First-principles data

| compound | space group | system | functional | remark | result |
|---|---|---|---|---|---|
| amorphous GaZnO_x (Ga/Zn = 2/1) | - | Ga atom (bonded to 5 O at 1.83 to 2.13 Å), pristine structure from quench run 6 | r2SCAN | such values missed their lab check; a learned potential made the glass | C_Q(⁷¹Ga) -12.3 MHz; electric field gradient asymmetry parameter 0.47 |
| amorphous InGaO_x (In/Ga = 1/1) | - | O atom (bonded to 1 In and 2 Ga; 2.89 Å from the defect) at an O vacancy holding one H (charge +1; as H on metal; the missing O was bonded to 1 In and 2 Ga; nearest metals Ga at 1.9 Å, In at 2.2 Å, Ga at 2.4 Å, Ga at 2.9 Å and Ga at 3.5 Å) | r2SCAN | such values missed their lab check; a learned potential made the glass | oxygen-17 quadrupolar coupling C_Q 6.09 MHz; electric field gradient asymmetry parameter 0.16 |
| zinc-blende cadmium telluride | No. 216 | P(Te) | HSE06 | not checked against measurements | highest stable charge state 0.00 e; q_min (lowest stable charge state) -1 e |
| HfZrO₄ (HZO) | No. 7 | Sr(Hf), spin state with total moment 2 μB for defect charge +2 and 1 μB for defect charge +1 | HISS | the same atoms are lower as another defect; the host itself traps this carrier about as well; this method missed its lab check | double donor level (+2/+1) above E_v 1.02 eV; double donor level (+2/+1) below E_c 5.48 eV |
| cubic BAs | F-43m | As on B's site next to Be on B's site, charge +1 | r2SCAN | such values missed their lab check; one k-point can split like atoms by about 0.3 eV | initial-state chemical shift of the arsenic 3d binding energy for one atom 1.4 Å from the centre of the defect, referenced to the perfect lattice 0.56 eV; initial-state chemical shift of the arsenic 3d binding energy for one atom 1.7 Å from the centre of the defect, referenced to the perfect lattice 1.71 eV; As 3d binding-energy shift from the defect-free crystal in the initial-state approximation (average of 2 atoms 2.7 Å from the defect center) -0.34 eV; As 3d binding-energy shift from the defect-free crystal in the initial-state approximation (average of 2 atoms 2.9 Å from the defect center) 1.18 eV; initial-state chemical shift of the arsenic 3d binding energy for one atom 3.6 Å from the centre of the defect, referenced to the perfect lattice -0.40 eV; initial-state chemical shift of the arsenic 3d binding energy for one atom 3.9 Å from the centre of the defect, referenced to the perfect lattice 1.18 eV |
| In dangling bond (backed by two P and one O) with added OH near the interface of Al2O3 on In-terminated InP(001) | - | 0.4 Å beneath interface 1 in InP, upper cation-terminated (001) InP–Al₂O₃ interface | HISS | one site in one model; includes a wider rearrangement of the stack; the site was built around H, so may be tight; a lower structure may be missing; the passivant also bonds to other atoms; not checked against measurements | OH dissociation energy to the free OH radical, Fermi level at the valence-band edge of InP 2.55 eV; energy to remove the bound OH as a free radical, with E_F at mid-gap of InP 3.40 eV |
| beta-Ga₂O₃ (010) (clean surface) | - | C atom (in C4H10AlO; bonded to 3 H and C; 2.6 Å above the adsorbate-free surface's top heavy atom) of reacted AlMe2(OiPr) (split into C4H10AlO (on Ga and O) and CH3 (on Ga)), at a coverage of 0.73/nm² | PBEsol ΔSCF on r2SCAN+rVV10 geometries | not checked against measurements; the surface is metastable, as it has a lower form; other products may be lower | C 1s binding energy shift relative to C bonded to 3 H and C in gas-phase AlMe2(OiPr) -0.02 eV |
| beta-Si₃N₄ (0001) (clean surface) | - | F atom (in C4F5; bonded to C; F-C 1.29 Å; one of 3 alike) of reacted octafluorocyclobutane (split into C4F5 (on N and Si) and 3 × F (on Si)), at a coverage of 0.67/nm² | r2SCAN+rVV10 | the surface is metastable, as it has a lower form; other products may be lower | height h above the top non-H atom of the adsorbate-free slab 2.8 Å |
| aqueous cleavage of the Si-O bond of Si(OH)-O at a corner of the cube Si8O12, whose other corners bear H (a cluster model of SiO2) by water (helped by H3PO4) | - | 3 additional H2O treated explicitly, etchant at 1 mol dm⁻³, associative route as a second alternative to the lowest found | ωB97M-V/C-PCM//B3LYP-D4 | this method missed its lab check | Gibbs energy of activation at 25 °C taken as the largest increase from the reactants or any preceding minimum 108.2 kJ mol⁻¹ |
| Ge(100)-(2×1):H with one H per dimer atom | - | etch step (*Ge)GeF3 + HF(g) + NH3(g) → *GeH + GeF4(g) + NH3(g) (HF breaking the last Ge-Ge back bond, with NH3 as the proton's relay; once the site has reacted with 2 HF), periodic slab with a lateral area of 1.28 nm² | HSE06-D3(BJ)//r2SCAN+rVV10 | its k-points omit Γ, so the gap may be too wide; may include the relief of strain in an etched pit | computed E_g (thin slab with surface states, after the step, any gaseous product desorbed) 1.88 eV; slab HOMO energy vs. vacuum after reaction, with any gas-phase product removed -5.14 eV; slab LUMO energy vs. vacuum after reaction, with any gas-phase product removed -3.26 eV |
| CaO (quicklime) | No. 225 | sheared along [110] on (001), cell otherwise free to relax | RPBE | - | shear force per unit deformed area at 1.4% shear strain 1.03 GPa; shear force per unit deformed area at 3.5% shear strain 2.57 GPa; shear force per unit deformed area at 7% shear strain 5.02 GPa; shear force per unit deformed area at 10.5% shear strain 7.26 GPa; shear force per unit deformed area at 14% shear strain 9.17 GPa; shear force per unit deformed area at 17.5% shear strain 10.7 GPa |
| substitutionally Sn-doped MgZnO₂ (Pmc21), Sn_Zn on 3.12% of the Zn sites, 6.6×10²⁰ cm⁻³ | - | ordered alloy, neutral dopants in a periodic supercell, undoped r2SCAN lattice parameters, without SOC | TASK on r2SCAN geometries | not checked against measurements | E_v(doped) − E_v(undoped) for the lowest sublevel of the split edge -0.230 eV; spectral weight w of the lowest-lying state split from the VB edge 8 %; energy shift upon doping of the second-lowest component of the split valence band maximum -0.032 eV; spectral weight (SW) of the second lowest of the levels split from the top of the valence band 37 %; ΔE on doping of the third-lowest level into which the VB edge splits 0.029 eV; spectral weight of the third-lowest level of the split top of the valence band 51 % |
| V_Ga near the HfO₂/(110)-oriented GaAs interface | - | depth 3.3 Å in GaAs from interface 2, the lower (110) GaAs face in contact with HfO₂, bonded to 4 As | r2SCAN | one site in one model; shallow levels aren't counted; the defect moves or rebonds away from this site | lowest-energy charge state with the Fermi level at the GaAs valence band edge 1 e; stable defect charge state at E_F = E_C of GaAs -3 e |
| rupture of the Si–N linkage of Si(OH)₃–NH₂ (a molecular model of silicon nitride) by H₃PO₄ and H₃O⁺ acting together in water | - | explicit solvation by 3 extra waters, 1 molar etchant in preassociated form, associative channel | LC-ωPBE-D3(BJ)/SMD//B3LYP-D4 | this method missed its lab check | reactant-complex free energy at 25 °C, referenced to the free reactants -21.9 kJ mol⁻¹; Gibbs free energy of the first transition state (Si-O bond formation) relative to the separated reactants at 25 °C -2.2 kJ mol⁻¹; free energy ΔG of the reaction intermediate referenced to infinitely separated reactants (adduct, 25 °C) -36.0 kJ mol⁻¹; Gibbs energy of the Si–N cleavage/H-transfer transition state TS2 at 25 °C relative to the reactants at infinite separation -7.3 kJ mol⁻¹; Gibbs free energy change from the separated reactants to the product complex at 25 °C -85.6 kJ mol⁻¹ |
| polar orthorhombic hafnia | No. 29 | Ti(Hf)–Zr(Hf) center, charge +1, spin 1/2, about C1 symmetry, nucleus: Ti with 7 O at 1.88 to 2.27 Å, part of the defect, 2.15 Å from the atom with the most spin | DD-PBE0 on HSE06 geometries | transition-metal guests' couplings missed their lab check; a lower, rearranged state exists; the electron may be partly the host's own; the orbital term is left out, and may be large | axial component of the ⁴⁷Ti hyperfine tensor, (A∥ − a_iso)/2 -0.23 MHz |
| amorphous InGaO_x (In/Ga = 1/5) | - | O atom (bonded to 3 Ga; 3.32 Å from the defect) at interstitial H (charge +1; as a hydroxyl; nearest metals Ga at 2.3 Å, Ga at 2.5 Å, Ga at 2.6 Å, Ga at 2.7 Å and Ga at 2.9 Å) | r2SCAN | not checked against measurements; a learned potential made the glass; without the cell's charged background, about 0.2 eV higher per unit of positive charge; with the core hole its sign may differ | initial-state contribution to the O 1s binding energy shift from the average over O atoms in the defect-free film 0.69 eV; initial-state contribution to the O 1s binding energy shift, referenced to the same atom with no defect present 0.14 eV |